We ran mTASK on CoAl2 [#139] (remark: doubtful: a missing or small moment may come from starting with too little spin, or none) and found that its DOS within ~0.2 eV of E_F is 0.457 states/eV per atom and its mean Fermi speed is 3.340 10⁵ m/s.